[r2SCAN] N in the symmetric tilt Σ3(111)/[1-10] GB of fcc Rh, solute coverage of one atom per 0.75 nm² (remark: this method missed its lab check): solute binding energy at the most stable site relative to an interstitial site in bulk Rh, negative if bound = 0.00 eV